First-principles data

- VIrPt2 in P4/mmm: r²SCAN with spin–orbit coupling orbital moments (spins along c, V) -0.022 μB, orbital moments (spins along c, Ir) 0.089 μB, orbital moments (spins along c, Pt) 0.038 μB, orbital moments (spins along a, Ir) 0.079 μB, orbital moments (spins along a, Pt) 0.032 μB
- Pb4Zr3TiO12 (PZT 75/25) in P1, point defect Pb_Zr, 1a site (0.64, 0.69, 0.88), most favorable growth conditions for the defect: r²SCAN with HSE06 band edges formation energy with Fermi level in mid gap 0.77 eV
- Na3InCl6 in P-31c, n-type carriers: r²SCAN with spin–orbit coupling Seebeck coefficient at 600 K (doping 1e+21 per cm³) -38 μV/K
- Sr2Pb in Pnma: r2SCAN meta-GGA electron polaron mass 0.073 m_e, hole polaron mass 0.19 m_e
- Ni3MnS4 in P-43m: r2SCAN meta-GGA elastic constant (C11) 107 GPa, elastic constant (C12) 18.0 GPa
- BaSiN2 in Cmce, point defect Ba_i: r²SCAN with HSE06 band edges (remark: further charges may be stable) zero phonon line (hole capture at charge +1) 2.63 eV, relaxation energy (hole capture at charge +1) 0.53 eV, mean phonon energy (hole capture at charge +1) 50 meV, emission peak if radiative (hole capture at charge +1) 2.10 eV, emission width at 300 K (hole capture at charge +1) 0.44 eV
- KBeP3O9 in P212121, at 300 K: r2SCAN meta-GGA lattice thermal conductivity 1.5 W/(m K), isotopically pure lattice thermal conductivity 1.5 W/(m K), lattice thermal diffusivity 0.79 mm²/s, heat capacity weighted anharmonic linewidth percent of frequency 2.3
- MgCrP2O7 in P-1: r²SCAN with spin–orbit coupling orbital moments (spins along [0.03 1 0.09], Cr) -0.011 μB
- Th2CH in P3m1: r2SCAN meta-GGA states at Fermi level with spin-orbit coupling 0.39 per eV per atom
- PNF2 in Cmc21, F on N's site, in the growth that favours it most: r²SCAN+rVV10 with HSE06 band edges (remark: further charges may be stable) formation energy with Fermi level in mid gap 1.31 eV
- BaLa3Ti4O12 in P1: r²SCAN+U magnetisation 0.14 T
- SrIrAl5 in P4/mmm: r2SCAN meta-GGA quadrupole coupling size (Ir) 44.0 MHz, highest NQR line (Ir) 22.0 MHz
- alpha-cristobalite silicon(IV) oxide in P41212, 300 K: r2SCAN meta-GGA lattice thermal conductivity within one 100 nm grain (a) 6.8 W/(m K), lattice thermal conductivity within one 100 nm grain (b) 6.8 W/(m K), lattice thermal conductivity within one 100 nm grain (c) 7.4 W/(m K)
- Bi2PdIrO8 in P2/m: r2SCAN meta-GGA field gradient's asymmetry (Bi) 0.16, field gradient Vzz (Ir) 10.7 ×10²¹ V/m², field gradient's asymmetry (Ir) 0.41
- FeNi14Al in Amm2: r²SCAN with spin–orbit coupling magnetic anisotropy constant 0.070 MJ/m³, magnetic anisotropy energy 0.0050 meV per magnetic atom
- CoNi5Pt6 in Immm: r²SCAN with spin–orbit coupling magnetic anisotropy constant 0.31 MJ/m³, magnetic anisotropy energy 0.050 meV per magnetic atom, magnetic anisotropy field 1.1 T, magnetic hardness parameter 0.93, bound on the energy product 89 kJ/m³